α-cristobalite SiO2(101) with 4.9 single silanols per nm², V atom (in ClOV; bonded to O and Cl, and to 2 O of the surface) of the adsorbed product of the step O-VOCl2* + H → O-VOCl* + HCl (earlier: VOCl3 binds at O-H and loses Cl as HCl), coverage 0.61 per nm² by r²SCAN ΔSCF on r²SCAN+rVV10 geometries (remark: its lab check passed, but had no case like this; its calibration, in a metal, may not carry over; the product may have lower forms; less sure, as electrons probably drifted into a level that the hole pulls down; about the mean of a spin-split line; less sure for a transition metal in a compound) → core-level V 2p3/2 binding energy (from the vacuum level of the adsorbate-free surface, calibrated to one measured line) 522.27 eV